[harmonic transition-state theory on rev-vdW-DF2] the reaction HCOOH* + F* → HCOO* + HF* on Rh(111) (remark: this method missed its lab check on barriers; a lower minimum than the products' lies just after the saddle): log10 of the backward rate constant in s⁻¹ (300 °C, per site at unit coverages) = 8.2
[optB88-vdW//rev-vdW-DF2] Al(C2H5)3* + ScI3* -> Al(C2H5)3I* + ScI2* on Al/Sc-terminated Al3Sc (111) (remark: this method puts whole depositions too far uphill): reaction energy (each species adsorbed separately) = 1.04 eV
[HSE06 ΔSCF] Si(111)–Si3N4 interface, N atom (bonded to 3 Si at 1.67 to 1.74 Å; 4.0 Å into the amorphous Si3N4 from the interface) in a stack (remark: atoms' shifts narrowly missed their lab check; one small model of the interface): core-level N 1s binding-energy shift (relative to the mean line inside the amorphous Si3N4) = -0.43 eV
[LAK on r²SCAN geometries] amorphous mixed oxide of indium, gallium and zinc in the atomic proportions 2:2:1, In atom (bonded to 6 O; to 5 O without the defect; 3.30 Å from the defect) at interstitial H (charge -1; as H on metal; nearest metals Zn at 1.9 Å, In at 1.9 Å, In at 2.1 Å, In at 3.2 Å and In at 3.3 Å) (remark: such values missed their lab check, which had only other elements; a learned potential made the glass; usually not the lowest form at this charge): quadrupole coupling C_Q of ¹¹⁵In = -159 MHz
[HSE06 on r²SCAN+rVV10 geometries] Ti-doped polar orthorhombic HfO2 (Pca2₁) with Ti on 6.25% of cation sites, (001) film at -2% biaxial strain, one quasi-random Hf30Ti2O64 cell, uniform polarization reversal with the polar and spacer layers swapping roles: calculated band gap (at the transition state) = 4.81 eV
[transition-state theory on HSE06-D3(BJ)//r²SCAN+rVV10] a-SiO2 (4.1 OH/nm²), bis(acetylacetonato)dicarbonylruthenium adsorbed on a full inhibitor layer of bis(dimethylamino)dimethylsilane (bound by SiMe2(NMe2)2 + H* → SiC4H12N* + C2H7N; 2.1 per nm²), less one molecule per cell,, 1.45 nm² cell (remark: not checked against measurements; one patch of a glass that a learned potential made; the reference layer relaxed to a lower form; the slab has a lower form; with estimated vibrations): Arrhenius activation energy of molecular desorption (250 °C) = 1.07 eV, log10 of the rate constant of molecular desorption in s⁻¹ (150 °C) = 5.9, log10 of the rate constant of molecular desorption in s⁻¹ (250 °C) = 8.4, log10 of the rate constant of molecular desorption in s⁻¹ (350 °C) = 10.0
[LDA] polar orthorhombic (Pca21) HfO2 with Be on 3.12% of the cation sites and compensating vacancies on 1.56% of the O sites, stress-free, one quasi-random Hf31BeO63 cell, uniform polarization reversal with the polar and spacer layers swapping roles (remark: not checked against measurements; another path to the same state is lower): switching barrier = 132.6 meV per formula unit
[r²SCAN+rVV10//rev-vdW-DF2] Cl loss from adsorbed MoO2(NH3)Cl to give MoO2(NH3)* and Cl* on β-Mo2N(001) with Mo/N termination (remark: the same calculation in rev-vdW-DF2 missed its lab check; the barrier may be too low, as DFT didn't follow the whole path): activation barrier from the adsorbed reactant = 0.50 eV